DFT results

GaN, complex of substitutional Ca on the Ga site and substitutional B on the Ga site, charge 0, spin 1/2, about Cs symmetry, nucleus: Ga with 4 N at 1.93 to 1.96 Å, 1.96 Å from the atom with the most spin by DD-PBE0 on HSE06 geometries => CQ(⁶⁹Ga) 12.1 MHz, net spin within the atom's Voronoi cell -0.003 electrons
β-Ga2O3 in C2/m, Ca on Ga's site next to Li on Ga's site, charge 0, spin 1/2, on the Ga site with 4 O at a mean 1.84 Å and the Ga site with 6 O at a mean 2.00 Å, about C1 symmetry, nucleus: Ga with 6 O at 1.92 to 2.18 Å, 2.18 Å from the atom with the most spin by HSE06 hybrid DFT => CQ(⁶⁹Ga) 18.9 MHz, electric field gradient asymmetry parameter 0.52, net spin within the atom's Voronoi cell -0.001 electrons, integrated s spin density inside the atomic PAW sphere -0.001 electrons, Np↑ − Np↓ in the atom's PAW sphere -0.001 electrons, d-projected spin magnetization within the atom's PAW sphere 0.001 electrons